## CdAg<sub>2</sub>Li in Fm-3m, cubic
PBEsol results
electronic density of states near the Fermi level (within about 0.2 eV): 0.300 states/eV per atom
average band velocity magnitude at E<sub>F</sub>: 11.84 10⁵ m/s

## AlRuAuCo in Pmmm, orthorhombic, at 9 GPa
PBE results
electronic density of states near the Fermi level (within about 0.2 eV): 1.016 states/eV per atom
average band velocity magnitude at E<sub>F</sub>: 2.433 10⁵ m/s
spin polarisation in the vicinity of the Fermi level: -51.80 %
largest atomic spin magnetic moment: 1.594 Bohr magnetons

## Cd2SeTe in R-3m, on the lattice of Sn2SeTe
LDA results
electronic density of states near the Fermi level (within about 0.2 eV): 0.406 states/eV per atom
average band velocity magnitude at E<sub>F</sub>: 4.145 10⁵ m/s

## MoW<sub>2</sub>NbC<sub>4</sub> in Cmm2, orthorhombic
rSCAN results
electronic density of states near the Fermi level (within about 0.2 eV): 0.352 states/eV per atom

## L12 Pt<sub>3</sub>Ti in Pm-3m, cubic, (001) biaxial strain, ε = +2.4%
PBEsol results
electronic density of states near the Fermi level (within about 0.2 eV): 0.459 states/eV per atom
average band velocity magnitude at E<sub>F</sub>: 2.591 10⁵ m/s
energy relative to the unstrained structure: 17.87 meV per atom
mean biaxial stress (tension positive): 7.892 GPa

## AlZr<sub>2</sub>Ti in Fm-3m, cubic, at the lattice parameters of HfZr<sub>2</sub>Al
LDA results
electronic density of states near the Fermi level (within about 0.2 eV): 1.447 states/eV per atom
average band velocity magnitude at E<sub>F</sub>: 1.839 10⁵ m/s
spin polarisation in the vicinity of the Fermi level: 14.13 %
largest atomic spin magnetic moment: 0.656 Bohr magnetons

## MoHf<sub>2</sub>Si<sub>6</sub> in I4/mmm, tetragonal
r2SCAN results
electronic density of states near the Fermi level (within about 0.2 eV): 0.310 states/eV per atom

## ordered MnS<sub>0.5</sub>Se<sub>0.5</sub> in P-6m2, hexagonal, at 10 GPa
r2SCAN results
remark: doubtful: the result may owe much to the strain of another method's geometry
electronic density of states near the Fermi level (within about 0.2 eV): 0.114 states/eV per atom
largest atomic spin magnetic moment: 3.418 Bohr magnetons